Within GGA-PBEsol, LuY2Fe9 in R-3m is found to have an energy of formation of -0.08 eV per atom.